Calculated properties

Calculations on orthorhombic TaNbPd3 (space group Cmcm) with HSE12s yield a calculated bandgap of 0.0 eV.
Calculations on tetragonal RbHgP (space group P4/nmm) with DFT-HSE06 yield a calculated bandgap of 0.0 eV.
With LAK, we obtain for tetragonal BaScSe2F (space group P4/mmm) (using the BaScS2F cell parameters) a calculated bandgap of 1.3 eV.
Calculations on rhombohedral In4BAs5 (space group R3m) (using the In4BSb5 cell parameters) with DFT-r2SCAN yield a calculated bandgap of 0.0 eV.
Calculations on orthorhombic ordered Hg0.25Zn0.75Se0.75Te0.25 (space group Pmm2) with DFT-HSE06 yield a calculated bandgap of 1.3 eV.
With SG4, we obtain for CuGa3P2Se2 (space group P-4m2) a calculated bandgap of 0.5 eV.
With HISS+SOC, we obtain for Hf2WB2 (space group P4/mbm) (on the lattice of Ta2WB2) a calculated bandgap of 0.0 eV.
Calculations on rhombohedral Ti3Ga2 (space group R-3m) with WC yield a calculated bandgap of 0.0 eV.